{"formula": "ordered Sn₁.₅Si₀.₅SF₃", "sg": "P31m", "xc": "HSE06", "calculated smallest direct band-gap energy Eg,dir [eV]": 2.36}
{"formula": "ordered ZnGeAs₀.₅P₁.₅", "sg": "Fmm2", "xc": "HSE06", "calculated smallest direct band-gap energy Eg,dir [eV]": 0.85}
{"formula": "Cu₂SiSe₃", "sg": "Imm2", "measured": "Cu2SiSe3 (β, monoclinic, Cc): density = 5.15 g/cm³", "xc": "HSE06", "calculated smallest direct band-gap energy Eg,dir [eV]": 0.66, "D_calc [g/cm3]": 5.16, "decomposition energy ΔEd (compound minus competing phases) [meV per atom]": 13}
{"formula": "ordered Mg₀.₅Hg₀.₅Se", "sg": "I4̄2d", "xc": "HSE06", "calculated smallest direct band-gap energy Eg,dir [eV]": 1.65}
{"formula": "Hg2Sb4O5Br4", "sg": "P21/c", "xc": "HSE06", "calculated smallest direct band-gap energy Eg,dir [eV]": 3.37}
{"formula": "K2Sr(CO3)2", "sg": "R-3m", "xc": "r²SCAN", "calculated smallest direct band-gap energy Eg,dir [eV]": 4.51}
{"formula": "Cs₅AgCl₄", "sg": "R3̄m", "xc": "HSE06", "calculated smallest direct band-gap energy Eg,dir [eV]": 2.33}
{"formula": "SbSeI", "sg": "Pnma", "xc": "optB86b-vdW", "calculated smallest direct band-gap energy Eg,dir [eV]": 1.32}
{"formula": "Tl₂BaF₄", "sg": "I4/mmm", "xc": "HSE06", "calculated smallest direct band-gap energy Eg,dir [eV]": 4.86}
{"formula": "Li₃BiBrCl₅", "sg": "P1", "xc": "PBEsol", "calculated smallest direct band-gap energy Eg,dir [eV]": 3.70}
{"formula": "RbBiTe₂", "sg": "R3̄m", "xc": "HSE06", "calculated smallest direct band-gap energy Eg,dir [eV]": 1.85}
{"formula": "Li₃NbO₄", "sg": "P2₁/m", "xc": "HSE06", "calculated smallest direct band-gap energy Eg,dir [eV]": 4.99}
{"formula": "B₃N₃H₂", "sg": "Pm", "xc": "HSE06+D3", "calculated smallest direct band-gap energy Eg,dir [eV]": 5.29, "D_calc [g/cm3]": 1.78}
{"formula": "Rb2LiGaF6", "sg": "Fm-3m", "xc": "HSE06", "calculated smallest direct band-gap energy Eg,dir [eV]": 8.85}
{"formula": "ScICl4", "sg": "C2/m", "xc": "r2SCAN+rVV10", "calculated smallest direct band-gap energy Eg,dir [eV]": 0.90}
{"formula": "NaBaAs", "sg": "P6̄2m", "xc": "HSE06", "calculated smallest direct band-gap energy Eg,dir [eV]": 1.39}